Simulation summary

compound; method; remark; log10 of the backward rate constant in s⁻¹ (300 °C, per site at unit coverages)
surface reaction Al(CH3)3F(ads) + MoF5(ads) → Al(CH3)2F(ads) + Mo(CH3)F5(ads) on Mo(321); harmonic transition-state theory on RPBE//rev-vdW-DF2; "the barrier may be far too high, as the path may not begin at the reactant's lowest pose; only an estimate, as no saddle converged"; 5.1